DFT results

Formula	Space group	System	Method	Remark	Result	experiment
Al3InNSb3	R3m, #160	-	PBEsol	-	formation energy from the elements 0.0 eV/atom	-
Gd3Pb7	Cmmm	-	MACE-MPA-0 (machine-learned potential)	-	minimum optical phonon frequency ω_min at the Γ point (imaginary modes negative) 26.14 cm-1	-
PtTa2S4Se2	C2/m	-	rev-vdW-DF2	-	volume 20 A^3/atom	-
LaCu2NaSb2	P-3m1, #164	-	PET-OMAD-S (machine-learned potential)	-	formation energy from the elements -0.5 eV/atom	-
ordered Ge0.9Sn0.1	I-4, #82	-	AM05	-	volume 24 A^3/atom	-
CrZrP	Pnma, #62	-	LDA	doubtful: it includes the strain energy of another functional's geometry	formation energy from the elements -0.9 eV/atom	-
Mo3Cr3Si2	R-3, #148	at a pressure of 2.5 GPa	r2SCAN	-	volume 13 A^3/atom	-
CuAg2F4	Cmce, #64	-	r2SCAN	-	net magnetization 0.1 Bohr magnetons per atom	-
Mn2S3	R-3c, #167	at a pressure of 3 GPa	LDA	-	net magnetization 0.0 Bohr magnetons per atom	-
NiCoGe2Si2	R3m, #160	-	PET-OMat-S (machine-learned potential)	-	shear modulus (VRH average) 38.53 GPa; E_VRH 105.5 GPa; C11 187.4 GPa; C12 108.8 GPa; C13 110.8 GPa; C33 171.2 GPa	-
Al4BPAs4	Imm2	-	GFN1-xTB (tight binding)	-	minimum optical phonon frequency ω_min at the Γ point (imaginary modes negative) 19.02 cm-1	-
C18H4Cl4As4S4	P-1, #2	-	r2SCAN+D3(BJ)	-	volume 16 A^3/atom	-
AuP3O8	C2/m, #12	-	TPSS	-	volume 14 A^3/atom	-
TaS2	R-3m	at 1.5 GPa	r2SCAN+D3(BJ)	-	N(E) within ~0.2 eV of EF 0.492 states/eV per atom	-
Al2SeSCl2	Pm, #6	-	PET-OMAD-S+D3(BJ) (machine-learned potential)	-	shear modulus (VRH average) 14.72 GPa; E_VRH 37.67 GPa; ν_VRH 0.279	-
C10H16N2O3Se4	C2/c, #15	-	r2SCAN+D3(BJ)	-	average distance from the Se site to its first coordination shell 1.859 Å	-
ordered Si0.5Sn0.5	P-3m1, #164	-	PBEsol	-	volume 27 A^3/atom	-
In3PtMn2	P4/mmm, #123	-	PBEsol	-	net magnetization 0.9 Bohr magnetons per atom	-
Mg3Zr2TaZn3Sn3	P-1	P-1 order with 44% unlike pairs	GAM	doubtful: it includes the strain energy of another functional's geometry	formation energy from the elements -0.1 eV/atom	-
Cd6HgS3Se4	R3m, #160	-	PET-OMAD-S (machine-learned potential)	without LO-TO splitting	top zone-centre optical mode 236 cm-1	-
Ga2Al2S5Se	C2, #5	+1.5% (001) biaxial strain, out-of-plane dimension fixed	PBEsol	-	me* 0.11 m_e	-
AgLiTl2Br2Cl2	Pmm2, #25	-	PBEsol	-	minimum optical phonon frequency ω_min at the Γ point (imaginary modes negative) -30.89 cm-1; strong-absorption onset (α = 10 μm⁻¹) 3.043 eV; reflectivity at 589 nm 17.75 %; index of refraction at 589 nm 2.456; extinction coefficient κ (λ = 589 nm) 0.000; index of refraction at 193 nm 1.696	-
Ga3Ba3Si2SbO14	P321, #150	-	HSE06	-	computed energy band gap 5.4 eV	-
Ga3Ni4Mg	R-3m, #166	-	r2SCAN	-	computed energy band gap 0.0 eV	-
UTi2	Fd-3m	-	LDA	without LO-TO splitting	top zone-centre optical mode 305 cm-1	-
MnCo3Ga2	P-3m1	-1.2% uniaxial strain along [1-100]	MACE-MPA-0 (machine-learned potential)	-	energy relative to the unstrained structure 1.323 meV per atom; uniaxial stress (+ tensile, − compressive) -3.001 GPa	-
ordered InP0.2As0.8	I4/mmm, #139	-	LDA	-	formation energy from the elements -0.1 eV/atom	-
AgLuSi	P-62m, #189	+3.38% shear deformation between [1-100] and [11-20]	revTPSS	-	N(E) within ~0.2 eV of EF 0.152 states/eV per atom	-
Pd5IrSi3	I-4m2, #119	-	vdW-DF-cx	-	volume 15 A^3/atom	-
HgTe	P6_3/mmc, #194	-	HSE06	doubtful: it includes the strain energy of another functional's geometry	formation energy from the elements -0.1 eV/atom	HgTe (F-43m): formation enthalpy -7.6 kcal/mol (298 K)
Mn2CaO5	Pmmn, #59	uniaxially strained by +2% along [001]	AM05	-	computed energy band gap 0.2 eV	-
Sn2NiCu3Au2	Amm2, #38	-	PBEsol	-	N(E) within ~0.2 eV of EF 0.405 states/eV per atom; shear modulus (VRH average) 26.66 GPa; E_VRH 74.93 GPa; ν_VRH 0.405; polycrystalline longitudinal elastic wave velocity vl 3.746 km/s; shear sound speed (polycrystalline) 1.496 km/s	-